{"formula": "single H₂S molecule on suspended graphene with a one-ring hexavacancy whose 6 edge carbons are substituted by nitrogen", "xc": "transition-state theory on RPBE-D3(0) on r2SCAN+rVV10 geometries", "remark": "not checked against measurements; assumes that the spin changes freely; the molecule can also react with the sheet; rough, by a factor of ten or more; no tunnelling", "log10 k (through-sheet barrier-crossing rate k in s⁻¹ per opening, from gas at 1 bar, 25 °C)": -11.8, "log10 k (through-sheet barrier-crossing rate k in s⁻¹ per opening, from gas at 1 bar, 400 °C)": -2.4}